Simulation summary

Crystal  Symmetry  Case  Theory  Remark  Defect formation enthalpy with the Fermi energy at midgap [eV]
Si2(CN2)N2  Aea2  As on Si's site, in equilibrium with the phases into which the crystal would decompose  r²SCAN with HSE06 band edges  further charges may be stable  2.06
monoclinic strontium selenite  P2_1/c  point defect Na_Sr, in the growth limit that most favours this defect  r²SCAN+rVV10 with HSE06 band edges  further charges may be stable  -0.36